We ran DFT-PBEsol on Pb_{Rh} in CsCl-type RhAl (1 out of 16) and found that its mean density of states in a window of roughly ±0.4 eV centred on EF is 0.407 states/eV per atom.
When Ga2V2O7 (space group C2/m, monoclinic) is calculated with DFT-r2SCAN, the lattice parameter a is 6.039 Å, the lattice parameter b is 8.481 Å, the c is 5.043 Å, the density ρ is 4.622 g cm⁻³, the mean NN distance is 1.813 Å and the cell angle beta (conventional cell) is 100.6 deg.
When the (101) surface of MoPt5Cu4 (space group P4/mmm) (8.2 Å film) is calculated with DFT-HSE06, the mean density of states in a window of roughly ±0.2 eV centred on EF is 0.440 states/eV per atom.
When the (11-20) surface of In2AlN3 (space group P-3m1) (9.4 Å film) is calculated with DFT-r2SCAN, the work function φ is 4.7 eV.
We ran DFT-PBEsol on the (100) face of TaSi2C3 (space group I-4m2, tetragonal) (6.3 Å thick film) and found that its CBM depth below vacuum is 4.3 eV.
When antifluorite K2IrBr6 is calculated with DFT-HSE06, the mean density of states in a window of roughly ±0.2 eV centred on EF is 0.824 states/eV per atom.
When the (001) surface of NiCu (space group C2/m) (3.8 Å film) is calculated with MEAM (force field), the surface energy γ is 1.4 J m-2.
We ran OFR2 on CeTeCl (space group P4/nmm, tetragonal) and found that its calculated Eg is 0.0 eV.
We ran DFT-HSE06 on the (010) face of K2BC3N3 (space group Fdd2, orthorhombic) (13.3 Å thick film) and found that its surface energy γ is 0.2 J m-2.
When a (110) slab of Cs2TlMnCl6 (~8 Å thick, indexed on the ordered crystal's axes, outermost Cl replaced by I) is calculated with DFT-PBEsol, the mean NN distance is 2.722 Å, the z_max − z_min of the atomic positions is 7.467 Å and the substituent–host NN distance in the slab is 2.703 Å.
We ran r2SCAN+D4+SOC on Cd2ZnS2Te (space group Imm2, orthorhombic) and found that its mh* (harmonic average over directions) is 0.266 m_0.
When HfZrSe4 (space group P2/m, monoclinic) is calculated with PET-MAD-S 1.6+D3(BJ) (machine-learned potential), the bulk modulus is 34 GPa.